Computed values

Within optPBE-vdW, Mo3VTe8 [P-6m2, hexagonal] is found to have a largest spin moment on one atom of 1.028 μB. CdCo2F6(10-11) [P-31m, trigonal] (d_slab = 13.2 Å) was studied in r2SCAN, where its largest spin moment on one atom equals 2.691 μB. A sheet of CuSO4 was studied in r2SCAN, where its largest spin moment on one atom equals 0.669 μB. RbCdCrCl6 [P312, trigonal] was studied in PBEsol, where its largest spin moment on one atom equals 2.729 μB. Ta2VO6 [Cm, monoclinic] was studied in PBEsol, where its largest spin moment on one atom equals 2.098 μB. LiPrGe(10-10) [P-62m, hexagonal] (d_slab = 6.2 Å) was studied in PBEsol, where its largest spin moment on one atom equals 2.164 μB. BaMnFeAs2 [I-4m2, tetragonal] was studied in r²SCAN+rVV10, where its largest spin moment on one atom equals 3.901 μB. matlockite-type gadolinium oxychloride was studied in r2SCAN, where its largest spin moment on one atom equals 6.921 μB. Within optPBE-vdW, Fr2NaFeCl6(110) [Fm-3m, cubic] (d_slab = 7.3 Å) is found to have a largest spin moment on one atom of 3.832 μB. perovskite gadolinium chromite was studied in EV93 (remark: not the ground state), where its largest spin moment on one atom equals 6.776 μB. Within TM, orthorhombic CuGeO3 [Pmma] (remark: not the ground state) is found to have a largest spin moment on one atom of 0.670 μB. Within r²SCAN+rVV10, Pb2FeBiO6(010) [C2/m, monoclinic] (d_slab = 5.7 Å) (remark: not the ground state) is found to have a largest spin moment on one atom of 2.101 μB.